DFT (PBEsol) run on ordered Sn0.5Ge0.5S0.75Se0.25 (Cm, monoclinic) finished: lowest optical-branch frequency at the BZ center (negative for an imaginary mode) = 55.24 cm-1
DFT (PBEsol) run on AlSb (F-43m), +1.6% biaxial strain in the (110) plane finished: lowest optical-branch frequency at the BZ center (negative for an imaginary mode) = 300.9 cm-1, lattice thermal conductivity (κxx + κyy + κzz)/3 at 300 K = 40.72 W m⁻¹ K⁻¹, isotropic average of the lattice thermal conductivity tensor at 300 K in the absence of isotopic disorder = 41.95 W m⁻¹ K⁻¹; vs experiment: unstrained AlSb (zincblende, F-43m): thermal conductivity 57 W/(m K) (298 K)